{"compound": "GaN", "system": "Mn-Ge pair (Mn_Ga–Ge_Ga), charge +1, spin 2, about C1 symmetry, nucleus: Ga with 4 N at 1.93 to 1.97 Å, 3.18 Å from the atom with the most spin", "method": "r²SCAN on HSE06 geometries", "remark": "the isotropic part lacks core polarization; in a test radical the isotropic part was over 25% off the all-electron value", "isotropic hf interaction constant a of ⁶⁹Ga [MHz]": 21.5, "Ga-69 dipolar hyperfine constant A_dip (A∥ = A_iso + 2A_dip) [MHz]": 1.29}
{"compound": "beta-Ga2O3", "space_group": "C2/m", "system": "Re on Ga's site, charge +1, spin 3/2, on the Ga site with 6 O at a mean 2.00 Å, about Cs symmetry, nucleus: Ga with 6 O at 1.91 to 2.14 Å, 3.15 Å from the atom with the most spin, mean of 2 alike", "method": "PBEsol on HSE06 geometries", "remark": "the isotropic part lacks core polarization", "isotropic hf interaction constant a of ⁶⁹Ga [MHz]": 55.8, "Ga-69 dipolar hyperfine constant A_dip (A∥ = A_iso + 2A_dip) [MHz]": 1.19}
{"compound": "GaAs", "system": "O-B pair (O_As–B_Ga), charge 0, spin 1/2, about C3v symmetry, nucleus: Ga with 4 As at 2.45 to 2.47 Å, 3.61 Å from the atom with the most spin, mean of 3 alike", "method": "PBEsol on HSE06 geometries", "remark": "this charge is never the stable one; the isotropic part lacks core polarization", "isotropic hf interaction constant a of ⁶⁹Ga [MHz]": 270, "Ga-69 dipolar hyperfine constant A_dip (A∥ = A_iso + 2A_dip) [MHz]": 6.48}